* a-InGaZnO (In:Ga:Zn = 3:1:1), O atom (bonded to 2 In and 1 Ga; 3.79 Å from the defect) at interstitial H (charge +1; as a hydroxyl; nearest metals In at 2.5 Å, In at 2.8 Å, In at 2.9 Å, In at 3.1 Å and In at 3.1 Å): r²SCAN (remark: not checked against measurements; a learned potential made the glass; without the cell's charged background, about 0.2 eV higher per unit of positive charge; with the core hole its sign may differ) initial-state oxygen 1s core-electron binding energy minus its mean value in the film without defects 0.53 eV, defect-induced initial-state shift in the O 1s binding energy of the same atom 0.29 eV
* untwisted (0°) bilayer of HfSe2 atop ZrSe2 with the stacking sequence AbC AbC, stacking written from the bottom layer up, anion sites capitalized, lattice mismatch fully accommodated by strain: r2SCAN+rVV10 (remark: not checked against measurements) VBM at Γ relative to the vacuum level above -5.899 eV, projected weight of the highest-energy valence band state on layer 1 from the bottom 76 %, projected weight of the highest-energy valence band state on layer 2 from the bottom 24 %, CBM at M vs. vacuum (top surface) -5.158 eV, fraction of the CBM state localized on layer 1 from the bottom 95 %, fraction of the CBM state localized on layer 2 from the bottom 5 %
* α-aluminium oxide (R-3c, No. 167), Mg atom occupying an Al lattice site, charge +1, spin 1, about C1 symmetry, nucleus: O with 3 Al at 1.84 to 1.92 Å and 1 Mg at 1.96 Å, 4.25 Å from the atom with the most spin: DD-PBE0 on HSE06 geometries (remark: the sign means little, as η is near 1) quadrupolar coupling constant χ of oxygen-17 1.95 MHz
* decomposition of Si2H6* to SiH3SiH2* and H* on the Sc/Si-terminated (010) surface of ScSi indexed with c < a < b: optB88-vdW//rev-vdW-DF2 (remark: the same calculation in rev-vdW-DF2 missed its lab check) ETS − EIS, with the adsorbed reactant as initial state 0.26 eV, ETS − E(gas-phase reactant) -1.62 eV